Simulation summary

| Formula | Symmetry | Theory | Result |
|---|---|---|---|
| Br1 I3 Zr2 | Pmn21 | DFT-HSE06 | theoretical least direct gap 0.84 eV; theoretical band gap with spin-orbit coupling 0.77 eV |
| Pa1 Pb1 Te1 | I4/mmm | DFT-HSE06 | theoretical band gap 0.00 eV |
| Ca1 P4 Zr3 | R-3m | DFT-r2SCAN | density 4.59 g/cm³; energy above competing phases 8 meV/atom; cohesive energy 5.60 eV/atom; states at Fermi level 0.29 per eV per atom |
| Ag1 Cu2 In3 | P31m | DFT-r2SCAN | volume 19.2 Å³/atom |